Simulation summary

1. Tl3ErV2O8 (space group P-3m1): HSE06 theoretical band gap 3.96 eV
2. rhombohedral MoRu₃Ge₄ (space group #146): r2SCAN electronic DOS in a window of about ±0.2 eV centered on the Fermi energy 0.670 states/eV per atom
3. orthorhombic WS₃ (space group #60), at p = 1 GPa: r²SCAN+D3(BJ) orientationally averaged effective hole mass (harmonic average) 1.537 m_e
4. triclinic C₁₂H₁₆Cl₄N₂O₆Pt (space group #2), at p = 8 GPa: HISS theoretical direct band gap 2.696 eV, orientationally averaged effective hole mass (harmonic average) 1.612 m_e
5. cubic TiRhCoCu (space group #216): MACE-MPA-0 (machine-learned potential) enthalpy of formation -0.32 eV atom⁻¹
6. orthorhombic Ca₂Ni₂Cu (space group #71): r2SCAN elastic Debye temperature θ_D 330.0 K
7. Ti3Mo3CN2 (space group P31m), on the lattice of Zr3Ti3CN2: r2SCAN ⟨d_NN⟩ 2.155 angstrom, mean distance d_avg of the 3 nearest atoms from the Mo site 2.189 angstrom
8. trigonal Pb₅TaSb₃O₁₅ (space group #156): HSE06 theoretical band gap 2.27 eV
9. SiSn (space group P-3m1), +2% uniaxial strain along [11-20], other dimensions held: SG4 elastic strain energy 3.701 meV/atom, uniaxial stress (tension positive) 2.133 GPa
10. KRhSe2 (space group R-3m): LDA conduction-band effective mass 0.27 m_e
11. trigonal Ni₃Zn₂Sn (space group #164): PET-OMat-S (machine-learned potential) bulk elastic modulus 136 GPa
12. wurtzite-stannite Cu₂HgGeS₄ (space group #31), +2.25% biaxial (010) strain at constant perpendicular cell length: HSE06 (remark: doubtful: two programs disagree under PBEsol) elastic strain energy 9.786 meV/atom
13. orthorhombic Be₈HfNb₃ (space group #69): PET-MAD-S 1.6 (machine-learned potential) bulk elastic modulus 140 GPa
14. rhombohedral Cu₃Se₂ (space group #155), at the lattice parameters of Pd₃Se₂: PBEsol electronic DOS in a window of about ±0.2 eV centered on the Fermi energy 0.982 states/eV per atom, isotropic shear modulus μ (Hill approximation) 7.21 GPa, polycrystalline Young's modulus (Hill) 20.30 GPa, elastic modulus C11 65.03 GPa, elastic modulus C12 25.82 GPa, elastic modulus C13 38.74 GPa
15. orthorhombic CuGa₂Te₄ (space group #39): r²SCAN+rVV10 enthalpy of formation -0.28 eV atom⁻¹
16. rhombohedral Ag₃NO₃Se (space group #161), +1.5% uniaxial strain parallel to [1-100]: r2SCAN conduction-band effective mass 0.47 m_e
17. cubic NbRu₂In (space group #225): LDA mean atomic volume 15.3 Å³ per atom
18. monoclinic Ba₄Sn₂Bi₅ (space group #10): AM05 electronic DOS in a window of about ±0.4 eV centered on the Fermi energy 0.487 states/eV per atom
19. monoclinic RuIrAg₃Al₅ (space group #8): BEEF-vdW electronic DOS in a window of about ±0.2 eV centered on the Fermi energy 0.321 states/eV per atom
20. monoclinic Pb₇STe₆ (space group #12), -0.5% equibiaxial strain in (001): r2SCAN maximum distance from S to its first-shell neighbors 3.063 angstrom, relative change in the (001) interplanar spacing 0.358 %
21. monoclinic Rb₄HClBr₂ (space group #10): r²SCAN-L mean atomic volume 36.0 Å³ per atom
22. Ti2Co4GeAl (space group P4/mmm): PBEsol theoretical band gap 0.00 eV
23. rhombohedral Be₂BO₃H (space group #167), +3% biaxial (0001) strain at constant perpendicular cell length: PBEsol orientationally averaged effective hole mass (harmonic average) 1.518 m_e, elastic strain energy 21.48 meV/atom, average in-plane stress (σ_xx + σ_yy)/2 (tensile > 0) 11.65 GPa
24. tetragonal Li₂SrNb₂O₇ (space group #139): WC theoretical band gap 1.45 eV